Calculated properties

| crystal | space group | system | theory | remark | Voronoi atomic spin population ρ [electrons] |
|---|---|---|---|---|---|
| wurtzite gallium(III) nitride | - | Fe_Ga-Be_i pair, charge +1, spin 2, about Cs symmetry, nucleus: Fe with 4 N at 1.93 to 2.19 Å and 1 Be at 2.24 Å, part of the defect and with the most spin | r2SCAN on HSE06 geometries | - | 3.483 |
| β-Si3N4 | P63/m | Ge on Si's site next to Hf on Si's site, charge -1, spin 1/2, about C1 symmetry, nucleus: Si with 4 N at 1.68 to 1.78 Å, 2.89 Å from the atom with the most spin, the lower in isotropic coupling's size of 2 such | r2SCAN on HSE06 geometries | this charge is never the stable one | 0.108 |
| monoclinic zirconium dioxide | - | La_Zr-V_O pair, charge -2, spin 1/2, on the O site with 3 Zr at a mean 2.09 Å, about C1 symmetry, nucleus: Zr with 6 O at 2.16 to 2.46 Å, with the most spin | PBEsol on HSE06 geometries | - | 0.341 |
| monoclinic HfO2 | P21/c | F on O's site next to Lu on Hf's site, charge -1, spin 1/2, on the O site with 3 Hf at a mean 2.08 Å, about C1 symmetry, nucleus: Hf with 7 O at 2.05 to 2.24 Å, 3.38 Å from the atom with the most spin | PBEsol on HSE06 geometries | - | 0.038 |
| silicon-I | - | Au_Si-Ge_Si pair, charge 0, spin 3/2, about C3v symmetry, nucleus: Si with 4 Si at 2.36 Å, 5.94 Å from the atom with the most spin, mean of 6 alike | DD-PBE0 on HSE06 geometries | the ground state is unsure | 0.034 |
| cubic yttria | - | Hf_Y-V_Y pair, charge -1, spin 1/2, on the Y site with 6 O at a mean 2.28 Å and the Y site with 6 O at a mean 2.28 Å, about C1 symmetry, nucleus: Hf with 6 O at 1.98 to 2.27 Å, part of the defect, 5.67 Å from the atom with the most spin | DD-PBE0 on HSE06 geometries | this charge is never the stable one | 0.000 |
| 3C-silicon carbide | - | Cr_Si, 3C polytype, charge 0, spin 1, about Td symmetry, nucleus: Cr with 4 C at 1.95 Å, part of the defect and with the most spin | r2SCAN on HSE06 geometries | - | 2.069 |
| magnesia | Fm-3m | Rh_Mg, charge -1, spin 1, about Oh symmetry, nucleus: Rh with 6 O at 2.28 Å, part of the defect and with the most spin | r2SCAN on HSE06 geometries | - | 1.616 |